DFT results

DFT-r2SCAN run on low-density a-InGaZnO4 model with ρ = 4.75 g·cm⁻³, Zn atom (bonded to 5 O at 1.90 to 2.37 Å), defect-free, quenched sample 2 (remark: such values missed their lab check; a learned potential made the glass) finished: ⁶⁷Zn NQCC (C_Q) = 15.9 MHz, quadrupole asymmetry parameter η = 0.42